## Bi₃SbTe₆ (space group #8)
PBE+D3(BJ) results
V/N: 32.9 Å³ per atom